DFT results

compound & symmetry & theory & result & lab value \\
\hline
Mg1 O6 P2 & No. 96 & r²SCAN+rVV10 & density 2.60 g/cm^3; formation energy with respect to competing phases 106 meV per atom; cohesive energy 5.42 eV per atom & Mg1 O6 P2 (amorphous): density = 2.43 g/cm³ (melt-quenched glass) \\
quartz-type BPO4 & P3121 & DFT-r2SCAN & E_form -2.45 eV per atom & - \\